DFT (r2SCAN) run on monoclinic Bi₂(SeO₃)₂(SeO₄) [No. 15], (310)-oriented surface, terminated by Bi over BiO₃ finished: out-of-plane displacement of outer bismuth atoms (positive away from the slab centre) = -0.47 Å
DD-RSH-CAM run on SrAl2Sb2O7 [R32], Li on Sr's site (remark: further charges may be stable) finished: charge-state transition level (1-/0) referenced to the VBM = 1.57 eV, charge-state transition level (1-/0) under the CBM = 4.11 eV
DFT (r2SCAN) run on cubic titanium molybdenum nitride (Ti₃MoN₄) [No. 221], (110)-oriented surface, terminated by a half layer of Ti₂N₂ over TiMoN₂ finished: work function φ = 3.20 eV
r2SCAN with HSE06 band edges run on triclinic copper tungsten oxide (Cu₂WO₄) [No. 2], Zn_Cu center, 2i Wyckoff site with reduced coordinates (0.22, 0.7, 0.4) finished: charge-state transition level (0/1+) referenced to the VBM = 1.58 eV, charge-state transition level (0/1+) under the CBM = 0.76 eV, charge-state transition level (1-/0) referenced to the VBM = 2.06 eV, charge-state transition level (1-/0) under the CBM = 0.27 eV